First-principles data

ScAl (space group Pm-3m), Au migration by the vacancy mechanism, on Sc's site, paired with a vacancy of Sc by optB86b-vdW on r²SCAN geometries (remark: the same calculation in r2SCAN missed its lab check; the whole cell distorts, so it may depend on the cell's size; an upper bound) => activation energy of diffusion at a fixed vacancy concentration 1.06 eV
niobium disilicide (space group P6_222, no. 180), vacancy-assisted Rh migration, substitutional on the Nb site, paired with V_Nb by PBEsol on r²SCAN geometries (remark: the same calculation in r2SCAN missed its lab check; an upper bound) => activation energy of diffusion at a fixed vacancy concentration 4.65 eV